{"compound": "iridium platinum boride Ir2Pt7B", "space_group": "R3m, No. 160", "method": "r²SCANh", "formation energy [eV per atom]": -0.1}
{"compound": "CsPdPSe4", "space_group": "I4/mcm, No. 140", "method": "r²SCAN+rVV10", "volume [Å³ per atom]": 35}
{"compound": "wollastonite-type CaGeO3", "method": "DFT (r2SCAN)", "density-of-states mass of the electrons [mₑ]": 0.46, "electron mass in the lightest direction [mₑ]": 0.46, "electron mass in the heaviest direction [mₑ]": 0.48, "electrons' distance to the next band at their edge [eV]": 1.62, "density-of-states mass of the holes [mₑ]": 9.40, "hole mass in the lightest direction [mₑ]": 5.85}
{"compound": "RbNbMoO6", "space_group": "P41", "method": "r²SCAN, quasi-harmonic to first order", "thermal expansion along c at 300 K by r2SCAN [10⁻⁶/K]": -8.4}
{"compound": "Ti3OH", "space_group": "R3m, No. 160", "method": "the learned potential PET-MAD, at its own relaxed structure and not DFT's", "volume in a learned potential, at its own relaxed structure [Å³ per atom]": 11.23, "formation energy in a learned potential, at its own relaxed structures [eV per atom]": -1.283, "energy above rivals in a learned potential, at its own relaxed structures [meV per atom]": 98}
{"compound": "CaNCl", "space_group": "C2/m, No. 12", "method": "DFT (r2SCAN)", "net magnetic moment [μB per atom]": 0.0}
{"compound": "bismuth chloride BiCl3", "space_group": "Cmcm, No. 63", "method": "hybrid DFT (HSE06)", "calculated least direct gap [eV]": 3.86}
{"compound": "KSnTaS5", "space_group": "P1", "method": "G₀W₀@r²SCAN", "calculated excess of the least direct gap over the band gap by G0W0, before the exciton [eV]": 0.04}